Calculated properties

HSE06 predicts that Sr4Ca4Ti3Ge5O24 (I41/a) has a calculated least direct gap of 3.92 eV and a calculated band gap with spin-orbit coupling of 3.91 eV.